reaction AlH3(N(CH3)3)* → AlH3* + N(CH3)3* on Al/Co-terminated CoAl(110) precovered with 17.6 Co per nm², surface cell area 0.91 nm² | RPBE//rev-vdW-DF2 (remark: may include the slab's own magnetism; an adsorbed state may be short-lived; it may split as it lands; the barrier may be far too high, as the path may not begin at the reactant's lowest pose; the path may rise further; only an estimate, as no saddle converged; further bonds break past the saddle) | energy barrier for the surface reaction from the adsorbed initial state 3.55 eV